PBEsol+DMFT predicts that neutral C_i in TiMnAl2 intermetallic (space group P4/mmm) (32-atom simulation cell) has a largest screened d-shell local moment in the paramagnetic phase of 2.624 μ_B and a maximum instantaneous local moment of a d shell of 3.006 μ_B.

HSE12 predicts that Ga2MgSiAs4 (space group I-42m) has a computed minimum direct band gap of 1.845 eV.

r2SCAN gives the (001) surface of Ca2LaCu4Ga2 (space group C2/m) (16.1 Å film) an E_vac − E_F of 2.69 eV.

PBEsol gives the (100) surface of LaCo2AsN (space group Cmcm) (7.5 Å film) a DOS near E_F (about ±0.2 eV) of 0.754 states/eV per atom, a spin polarisation in the vicinity of the Fermi level of -9.91 % and a largest on-site spin moment of 0.697 μ_B.

r2SCAN gives In_Zn (next to 8 Ni) in ZrNi3Zn2 intermetallic (space group P-3m1) (25% In doping) a DOS near E_F (about ±0.4 eV) of 0.604 states/eV per atom.

SevenNet-l3i5+D3(BJ) (machine-learned potential) predicts that Cl_O in hexalithium uranate (Li6UO6) (space group R-3m) (substitution level 1/24) has a substitutional energy of 1.58 eV.

vdW-DF-C09 gives Y_Ca in calcium ruthenium iridium silicide Ca2RuIr3Si4 (space group P-4m2) (substitution level 1/8) a DOS near E_F (about ±0.4 eV) of 0.462 states/eV per atom.

r2SCAN gives 3R-CaGe2 (space group R-3m) a lattice constant a of 3.974 Å, a c of 15.74 Å, a density ρ of 4.290 g/cm^3, a mean NN distance of 2.726 Å and a smallest interatomic separation of 2.543 Å.

MACE-MPA-0 (machine-learned potential) predicts that neutral Cu_i in lead tin sulfide Pb6SnS7 (space group Immm) (vs. pure elements, 28 atoms/cell) has an energy of formation of 0.75 eV.

r2SCAN predicts that Ti3TaRu2 intermetallic (space group P4/mmm) has a DOS near E_F (about ±0.4 eV) of 0.615 states/eV per atom.

r2SCAN gives CsRbNiBi2 intermetallic (space group Cmcm) a computed bandgap energy of 0.27 eV.

WC gives Se substituting for S in CsCu3S2 (space group P-3m1) (1 in 12) (remark: doubtful: it includes the strain energy of another functional's geometry) a substitutional energy of 0.63 eV.

r2SCAN predicts that neutral V_Al in Al2Si2O7 (space group P2_1/c) (44-atom simulation cell) has an average outward movement of the atoms coordinating the defect site of 0.250 Å and a largest displacement of a host atom of 0.483 Å.

PBEsol gives neutral V_In in barium osmium indium oxide Ba2OsInO6 (space group Fm-3m) (vs. pure elements, 40 atoms/cell) (remark: not the ground state; doubtful) an energy of formation of 1.85 eV.

rev-vdW-DF2 predicts that a neutral Sn-on-In antisite in BaPt2InSn (space group P-1) (30-atom cell, from the pure elements) (remark: doubtful: it includes the strain energy of another functional's geometry) has an energy of formation of -0.11 eV.

PET-OMAD-S (machine-learned potential) predicts that the (100) surface of Zr4TiIn3 (space group I4/mmm) (8.7 Å film) has a surface formation energy of 1.48 J/m².

r2SCAN gives a neutral In-on-Nb antisite in Nb2In (space group I4/mmm) (27-atom cell) (remark: doubtful: the result may have an error that comes from the set-up or the analysis) an average outward movement of the atoms coordinating the defect site of 0.018 Å.

r2SCAN predicts that neutral V_Ge in a sheet of PdGeSe4 (vs. pure elements, 36 atoms/cell) has an energy of formation of 3.50 eV.

HSE06 predicts that neutral V_Ge in rhodium copper germanide Rh2CuGe (space group Fm-3m) (vs. pure elements, 32 atoms/cell) (remark: doubtful: it includes the strain energy of another functional's geometry) has an energy of formation of 4.41 eV.

PBEsol predicts that Sc4RuRh2Sn (space group R-3m) has a DOS near E_F (about ±0.4 eV) of 0.503 states/eV per atom.

HISS predicts that the (010) surface of CrPt5 (space group Cmmm) (11.7 Å film) has a computed bandgap energy of 0.00 eV.

HSE12s predicts that a (11-20)-oriented film of RbNaTlBi intermetallic (roughly 11 angstroms thick, using the ordered phase's crystallographic axes, outermost sodium atoms replaced by indium) has a computed bandgap energy of 0.60 eV.

PBEsol gives the barium magnesium lanthanum oxide BaMgLa2O5 (space group Immm) a cell volume per atom of 15.2 Å³ per atom.

HSE12s gives the (0001) facet of silver zirconium chloride Ag2ZrCl6 (space group R-3) (t_film = 5.8 Å) a computed minimum direct band gap of 4.144 eV.